the gas-phase oxidative addition Ru(chd)(CO)2 + SiH2Cl2 → RuH(SiHCl2)(chd)(CO)2 (chd: 1,3-cyclohexadiene) was studied in PBE0-D3(BJ)//ωB97X-D3(BJ) (remark: the same calculation in ωB97M-V missed its lab check on transition metals' reaction enthalpies; a species has a lower, rearranged form; the bond is only partly broken in the product), where its enthalpy change from reactants to products at 298 K equals -131.4 kJ mol⁻¹.

the gas-phase oxygen transfer Ru(C6H6) + N2O → RuO(C6H6) + N2 was studied in PBE0-D3(BJ)//ωB97X-D3(BJ) (ωB97X-V for some structures) (remark: the same calculation in ωB97M-V missed its lab check on transition metals' reaction enthalpies), where its enthalpy change from reactants to products at 298 K equals -289.8 kJ mol⁻¹.

the gas-phase reaction Ge(hmds)2 + NH3 → Ge(NH2)(hmds) + SiMe3(NHSiMe3) (hmds: bis(trimethylsilyl)amido) was studied in PBE0-D3(BJ) (remark: not checked against measurements), where its reaction enthalpy change, ΔH$_{rxn}$ (298 K) equals -6.8 kJ mol⁻¹ and its ΔS$_{rxn}$ at 298 K and 1 bar equals 80 J/(mol K).

TiCl$_4$ + HI → TiCl$_3$I + HCl (gas-phase protonolysis) was studied in CCSD(T)//ωB97X-D3(BJ) (remark: the same calculation in ωB97M-V missed its lab check on transition metals' reaction enthalpies), where its enthalpy change from reactants to products at 298 K equals 4.0 kJ mol⁻¹.

the gas-phase reaction Si(CH3)3(N(CH3)2) + C6H5OH → Si(CH3)3(OC6H5) + HN(CH3)2 (second reactant: a molecular model of a phenolic hydroxyl; surface modeled: an oxidised carbon mask, or a resist) was studied in PBE0-D3(BJ)//ωB97X-D3(BJ) (remark: not checked against measurements), where its enthalpy change from reactants to products at 298 K equals -46.3 kJ mol⁻¹.

the gas-phase reaction MoOCl4 + Si(CH3)(OSiH3)3 → MoO(CH3)Cl3 + SiCl(OSiH3)3 (second reactant: a molecular model of a methyl; surface modeled: a low-k organosilicate) was studied in PW6B95-D3(BJ)//ωB97X-D3(BJ) (remark: not checked against measurements), where its enthalpy change from reactants to products at 298 K equals 1.7 kJ mol⁻¹.

the gas-phase reaction Hf(CH3)2Cp2 → HfCp2 + C2H6 was studied in r²SCAN+rVV10//PBE0-D3(BJ) (remark: not checked against measurements; a ground state's spin is unsure), where its molar enthalpy of reaction at 298 K equals 215.2 kJ mol⁻¹.

WBr5 + Si2H6 → WHBr4 + SiH3SiH2Br (gas-phase ligand exchange) was studied in PBE0-D3(BJ)//ωB97X-D3(BJ) (remark: not checked against measurements; strong spin-orbit coupling is left out), where its enthalpy change from reactants to products at 298 K equals -8.2 kJ mol⁻¹.

Within ωB97M(2)//PBE0-D3(BJ), the gas-phase reaction WO2Cl → WOCl + O (remark: not checked against measurements) is found to have a molar enthalpy of reaction at 298 K of 693.8 kJ mol⁻¹.

Within r²SCAN-D4//ωB97X-D3(BJ), the gas-phase oxidative addition Rh(C2H4)2(acac) + SiH4 → RhH(C2H4)2(SiH3)(acac) (acac: acetylacetonate) (remark: the same calculation in ωB97M-V missed its lab check on transition metals' reaction enthalpies) is found to have an enthalpy change from reactants to products at 298 K of -14.9 kJ mol⁻¹.

Within ωB97M(2)//PBE0-D3(BJ), the gas-phase reaction InEtCl2 → InHCl2 + C2H4 (remark: not checked against measurements) is found to have a reaction enthalpy change, ΔH$_{rxn}$ (298 K) of 115.7 kJ mol⁻¹.

Within ωB97M-V//PBE0-D3(BJ), the gas-phase reaction Al(CH3CH(CH3)O)(CH3)2 → Al(CH3CH(CH3)O)(CH3) + CH3 (remark: not checked against measurements) is found to have a molar enthalpy of reaction at 298 K of 356.7 kJ mol⁻¹.

the formation of CuH$_2$Cl from CuCl and H$_2$ by gas-phase oxidative addition was studied in PW6B95-D3(BJ)//ωB97X-D3(BJ) (remark: the same calculation in ωB97M-V missed its lab check on transition metals' reaction enthalpies; a species has a lower, rearranged form; a species is a high-lying triplet, not what would really form), where its enthalpy change from reactants to products at 298 K equals 252.5 kJ mol⁻¹.

Within r²SCAN+rVV10//PBE0-D3(BJ), the gas-phase reaction Al(CH3CH(CH3)O)I2 → AlI2 + CH3CH(CH3)O (remark: not checked against measurements) is found to have a molar enthalpy of reaction at 298 K of 435.2 kJ mol⁻¹.

the gas-phase reaction CH3CH(OH)CH2NCH2 → CH2CHCH2NCH2 + H2O was studied in CCSD(T)//PBE0-D3(BJ) (remark: not checked against measurements), where its molar enthalpy of reaction at 298 K equals 64.6 kJ mol⁻¹.

the gas-phase reaction Al(C2H5)2F → Al(C2H5)2 + F was studied in CCSD(T)//PBE0-D3(BJ) (remark: not checked against measurements), where its molar enthalpy of reaction at 298 K equals 669.4 kJ mol⁻¹.

the gas-phase reaction SiEt(NMe2)3 → SiH(NMe2)3 + C2H4 was studied in ωB97M(2)//PBE0-D3(BJ) (remark: not checked against measurements), where its reaction enthalpy change, ΔH$_{rxn}$ (298 K) equals 128.4 kJ mol⁻¹.

Within CCSD(T)//ωB97X-D3(BJ), the metathesis reaction SiF$_4$ + Al(C$_2$H$_5$)$_3$ → SiF$_3$CH$_2$CH$_3$ + Al(C$_2$H$_5$)$_2$F in the gas phase (remark: not checked against measurements) is found to have an enthalpy change from reactants to products at 298 K of -70.8 kJ mol⁻¹.

the gas-phase reaction Mo(NEtMe)5 → Mo(NHMe)(NEtMe)4 + C2H4 was studied in ωB97M(2)//PBE0-D3(BJ) (remark: not checked against measurements), where its reaction enthalpy change, ΔH$_{rxn}$ (298 K) equals 67.2 kJ mol⁻¹.

the gas-phase insertion reaction of SiCl$_2$ with RhCl(CO)$_2$ giving Rh(SiCl$_3$)(CO)$_2$ was studied in CCSD(T)//ωB97X-D3(BJ) (remark: the same calculation in ωB97M-V missed its lab check on transition metals' reaction enthalpies), where its enthalpy change from reactants to products at 298 K equals -225.2 kJ mol⁻¹.

Within ωB97M-V//PBE0-D3(BJ), the gas-phase reaction Ir(Me-amd)(CO)2 → Ir(CO)2 + Me-amd (Me-amd: N,N'-dimethylacetamidinate) (remark: not checked against measurements; unsure, as CCSD(T) disagrees; spin-orbit coupling is treated only roughly) is found to have a molar enthalpy of reaction at 298 K of 396.9 kJ mol⁻¹.

Within ωB97M(2)//PBE0-D3(BJ), the gas-phase reaction HfCl4 → HfCl3 + Cl (remark: not checked against measurements) is found to have a molar enthalpy of reaction at 298 K of 502.4 kJ mol⁻¹.

Within r²SCAN-D4//PBE0-D3(BJ), the gas-phase reaction In(NMe2)3 + NH3 → In(NH2)(NMe2)2 + HNMe2 (remark: not checked against measurements) is found to have a reaction enthalpy change, ΔH$_{rxn}$ (298 K) of -4.3 kJ mol⁻¹.

the gas-phase reaction Ru(CH2CHCHCH2)(PhEt) → Ru(PhEt) + CH2CHCHCH2 (PhEt: ethylbenzene) was studied in CCSD(T)//PBE0-D3(BJ) (remark: not checked against measurements), where its molar enthalpy of reaction at 298 K equals 376.1 kJ mol⁻¹.